Calculated properties

two-dimensional NbOCl2 monolayer with the NbOI2-type lattice, at +2% strain along the halogen-bridged axis with the other axis held, relaxed from a polar start
functional: PBEsol
remark: not checked against measurements
lattice constant along the metal-oxygen chain axis: 3.868 Å
lattice constant along the halogen-bridged axis: 6.783 Å
thickness between its outer atomic planes: 3.84 Å
metal dimerization (long minus short metal-metal distance across the halogen bridges): 0.854 Å
in-plane 2D polarization: 141 pC/m
effective charge of a metal atom over its polar displacement: 10.1 e